Simulation summary

## EuNi5As3 (Cmcm), (021) face, half a plane of Ni termination above Eu
DFT-r2SCAN results
sphere-integrated magnetisation of the outermost europium atoms: 6.84 μ_B

## alpha-dicobalt silicide, (100) face, Co termination above Co and Si
DFT-r2SCAN results
sphere-integrated magnetisation of the outermost cobalt atoms: 1.67 μ_B

## EuAgP (P6_3/mmc), (10-12) face, AgP termination above 2 Eu
DFT-r2SCAN results
sphere-integrated magnetisation of the outermost europium atoms: 6.84 μ_B

## C14H9CuNO5 (P2_1), (10-1) face, CuO2H2 termination above C2H
r2SCAN+rVV10 results
sphere-integrated magnetisation of the outermost copper atoms: 0.61 μ_B

## distrontium rhodate (I4_1/acd), (103) face, SrO (out of Sr2RhO2) termination above O, SrRhO (out of Sr2RhO2), O, O, Sr2RhO2, O, O, Sr2RhO2 and O
DFT-r2SCAN results
sphere-integrated magnetisation of the outermost rhodium atoms: 0.59 μ_B

## Sc8CoNi2 (C2/m), (100) surface, ending in half a plane of Co over Sc
DFT-r2SCAN results
sphere-integrated magnetisation of the outermost cobalt atoms: 0.19 μ_B

## KNiGa2(PO4)3·2H2O (C2/c), (20-1) face, O termination above O, O and O
r2SCAN+U results
sphere-integrated magnetisation of the outermost nickel atoms: 1.69 μ_B

## ScMnRh2 (P4/mmm), (001) face, half a plane of Rh termination above ScMn
DFT-r2SCAN results
sphere-integrated magnetisation of the outermost rhodium atoms: 0.29 μ_B
sphere-integrated magnetisation of the outermost manganese atoms: 3.90 μ_B

## Sr2BiIrO6 (P2_1/c), (111) face, O termination above O
DFT-r2SCAN results
sphere-integrated magnetisation of the outermost iridium atoms: 0.82 μ_B

## Sr2Mn2SnO8 (C2/m), (100) face, Sr termination above 4 O
r2SCAN+U results
sphere-integrated magnetisation of the outermost manganese atoms: 2.65 μ_B

## Ta2MoO6 (C2/m), (100) face, Mo termination above O
DFT-r2SCAN results
sphere-integrated magnetisation of the outermost molybdenum atoms: 2.45 μ_B

## Ba2Cu2FeF12 (P-1), (010) face, F termination above F and BaCuF
DFT-r2SCAN results
sphere-integrated magnetisation of the outermost copper atoms: 0.89 μ_B
sphere-integrated magnetisation of the outermost iron atoms: 3.84 μ_B

## MnSn5Se6 (C2/m), (10-1) face, Se termination above MnSn5Se4
r2SCAN+rVV10 results
sphere-integrated magnetisation of the outermost manganese atoms: 4.34 μ_B

## Bi2CoO3(SO4) (Pbcm), (100) face, half a plane of O termination above S, half a plane of O and 2 O
r2SCAN+U+rVV10 results
sphere-integrated magnetisation of the outermost cobalt atoms: 2.58 μ_B

## Sr2Co(BO3)2 (C2/m), (20-1) surface, ending in O over B
r2SCAN+U results
sphere-integrated magnetisation of the outermost cobalt atoms: 2.55 μ_B

## Sr3Cu3(PO4)4 (C2/c), (10-1) face, SrO termination above O, P, O, O, Cu, O, PO, O, O, SrCu, O, O, PO, O, Cu, O, O, P, O, SrO, SrO, O, P, O, O, Cu, O and O
DFT-r2SCAN results
sphere-integrated magnetisation of the outermost copper atoms: 0.69 μ_B

## Ta4Fe4Si7 (I4/mmm), (100) face, 3 Si termination above Ta
DFT-r2SCAN results
sphere-integrated magnetisation of the outermost iron atoms: 2.18 μ_B

## trigonal iron thiogallate, (0001) face, S termination above Ga
r2SCAN+rVV10 results
sphere-integrated magnetisation of the outermost iron atoms: 3.43 μ_B

## KGdW2O8 (C2/c), (11-2) surface, ending in 2 O over O
DFT-r2SCAN results
sphere-integrated magnetisation of the outermost gadolinium atoms: 6.83 μ_B

## EuIn2P2 (P6_3/mmc), (0001) face, In termination above P
r2SCAN+rVV10 results
sphere-integrated magnetisation of the outermost europium atoms: 6.77 μ_B

## MgTaCoIr (F-43m), (100) face, half a plane of MgTa termination above CoIr
DFT-r2SCAN results
sphere-integrated magnetisation of the outermost cobalt atoms: 1.44 μ_B

## GeV2O6 (P-1), (001) face, O termination above V
DFT-r2SCAN results
sphere-integrated magnetisation of the outermost vanadium atoms: 0.72 μ_B

## Gd2HfO5 (Cmcm), (100) face, Gd2HfO5 termination above Gd2HfO5
DFT-r2SCAN results
sphere-integrated magnetisation of the outermost gadolinium atoms: 6.81 μ_B

## TiVO4 (C2/m), (110) face, O termination above O and V
r2SCAN+U results
sphere-integrated magnetisation of the outermost vanadium atoms: 0.74 μ_B

## BaFeF4 (Cmc2_1), (010) face, F termination above F and Ba
r2SCAN+U results
sphere-integrated magnetisation of the outermost iron atoms: 3.40 μ_B

## SrRuO3 (Pnma), (100) surface, ending in 2 O over Sr
DFT-r2SCAN results
sphere-integrated magnetisation of the outermost ruthenium atoms: 1.06 μ_B

## trititanium pentaoxide (C2/m), (001) face, O termination above Ti
r2SCAN+U results
sphere-integrated magnetisation of the outermost titanium atoms: 0.61 μ_B

## Fe3B2 (P4/mbm), (100) face, Fe termination above B
DFT-r2SCAN results
sphere-integrated magnetisation of the outermost iron atoms: 2.34 μ_B

## FeCoB (Fmmm), (111) face, Co termination above B
DFT-r2SCAN results
sphere-integrated magnetisation of the outermost cobalt atoms: 1.66 μ_B
sphere-integrated magnetisation of the outermost iron atoms: 2.72 μ_B

## Rh2CoSn (I4/mmm), (101) face, half a plane of Sn termination above Rh
DFT-r2SCAN results
sphere-integrated magnetisation of the outermost rhodium atoms: 0.41 μ_B
sphere-integrated magnetisation of the outermost cobalt atoms: 2.24 μ_B

## Fe3Ge4 (C2/m), (31-2) face, Ge termination above Fe
DFT-r2SCAN results
sphere-integrated magnetisation of the outermost iron atoms: 2.78 μ_B

## PuSbTe (P4/nmm), (100) face, PuSbTe termination above PuSbTe
r2SCAN+rVV10 results
sphere-integrated magnetisation of the outermost plutonium atoms: 5.06 μ_B